DFT results

1. B2 MnZn (Pm-3m), (110)-oriented surface: DFT (r2SCAN) energy of oxygen adsorption with the regularized-restored SCAN (r²SCAN) functional -0.841 eV
2. Sr8As5Te (I-4): r2SCAN+rVV10 mass per unit volume 4.67 g/cc, energy relative to competing phases 10 meV/atom, cohesion energy 3.83 eV atom⁻¹, D(E_F) 0.56 per eV per atom
3. Ag3BiSe4 (P-1): r2SCAN+rVV10 calculated electronic band gap 0.5 eV
4. Mo2O3 (R-3c): r2SCAN+U, Reuss's bound at 300 K B_Reuss at 300 K at the r2SCAN+U level 191.3 GPa
5. V15CoC8 (Cm): DFT (r2SCAN) shear modulus μ 119 GPa, Young's modulus E 304 GPa
6. RhSi29N40 (Pm), (10-1)-oriented surface: DFT (r2SCAN) (remark: may be polar) surface energy per unit area 2.4 J m-2
7. anti-bixbyite zinc nitride, cobalt interstitial: DFT (r2SCAN) volume change on inserting one Co atom 14.6 Å3, change in total magnetic moment of the cell on adding one Co atom 1.81 μ_B
8. AgScSe2 (R3m), (11-20) surface: DFT (r2SCAN) (remark: perhaps lowered by a distortion) surface energy per unit area 0.5 J m-2
9. gugiaite (Ca2BeSi2O7): r2SCAN+rVV10 net magnetization 0.0 Bohr magnetons per atom
10. Al8Ge (I4/mmm), (001)-oriented surface: RPBE adsorption energy of atomic hydrogen at the GGA-RPBE level 0.24 eV
11. Na2Cu(C3H2O3N3)4·6H2O (P-1): r2SCAN+rVV10 shear modulus μ 13 GPa, Young's modulus E 32 GPa
12. indium gallium zinc oxide (ZnInGaO4) (Cm): DFT (r2SCAN) heat of formation -1.9 eV atom⁻¹
13. α-zirconium oxide phosphate: hybrid DFT (HSE06) calculated electronic band gap 6.0 eV
14. Ti4CuN2 (Cmcm), (011)-oriented surface: DFT (r2SCAN) surface energy per unit area 2.3 J m-2
15. double perovskite Sr2ZnMoO6 (I4/m): HSE06 with spin-orbit coupling where it matters, over all directions conduction-band effective mass 1.82 mₑ
16. BeCdGe2P4 (I-4), (100)-oriented surface: DD-RSH-CAM, as a correction to r2SCAN EA (DD-RSH-CAM) 3.75 eV, IP (DD-RSH-CAM, most stable surface) 5.49 eV
17. MnI2 (P-3m1): optB86b-vdW max. atomic moment 4.39 μ_B, saturation magnetisation μ_0M_s 0.00 T, E(lowest non-FM order) − E(FM) -21 meV per magnetic atom [lab value: ordered moment 4.6 μB (hexagonal, for Mn, neutron diffraction)]
18. HfCuSiAs (P4/nmm), (112)-oriented surface: DFT (r2SCAN) (remark: on (112), with the saddle 0.59 eV below the gas) r²SCAN barrier height E_b for dissociative chemisorption of gaseous H2O 0.00 eV
19. Pt7Ga (Fm-3m): DFT (r2SCAN) V/N 15 Å3/atom
20. Li4V5O10 (P-1), neutral missing oxygen atom: r2SCAN+U change in net spin moment caused by a single vacancy 2 μ_B
21. half-Heusler ScPtSb (F-43m): DFT (r2SCAN) (remark: another defect is cheaper) lowest E_f (antisite pair) 4.89 eV
22. V5SiC2 (I4/mcm), interstitial F: DFT (LDA) binding energy E_b of one inserted F atom 0.67 eV, volume change on inserting one F atom 9.1 Å3, change in total magnetic moment of the cell on adding one F atom 0.00 μ_B
23. Ta2NbIr (Fm-3m), (331) surface: DFT (r2SCAN) surface energy per unit area 3.0 J m-2
24. YZr4N4 (C2/m): DFT (r2SCAN) shear modulus μ 119 GPa, Young's modulus E 297 GPa
25. Ba5(AsO4)3F (P6_3/m): r2SCAN+rVV10 V/N 17 Å3/atom
26. Mg4Te3S (Pmm2): r2SCAN+rVV10 minimum optical phonon frequency at q = 0 48 cm-1, highest Γ-point phonon frequency including LO–TO splitting 356 cm-1
27. BiIn7Si8O28 (C2): DFT (r2SCAN) r2SCAN electronic dielectric constant 3.33
28. zinc germanate (Zn2GeO4) (Pnma): DFT (r2SCAN) mass per unit volume 4.84 g/cc, energy relative to competing phases 35 meV/atom, cohesion energy 4.32 eV atom⁻¹ [lab value: Zn2GeO4 (R-3): density 4.823 g/cm³]
29. Sc4Ga2O9 (P2_1/c): the study of doping limits (r2SCAN, against HSE06's band edges) VBM-referenced Fermi energy at the hole-doping limit 2.20 eV
30. Tl2BaSe2 (R-3m): hybrid DFT (HSE06) calculated electronic band gap 2.0 eV
31. AgIn2SbTe2 (I-4m2): r2SCAN+rVV10 mass per unit volume 5.82 g/cc, energy relative to competing phases 16 meV/atom, cohesion energy 2.97 eV atom⁻¹
32. ZrNi15Sb4 (P2/c): DFT (r2SCAN) heat of formation -0.1 eV atom⁻¹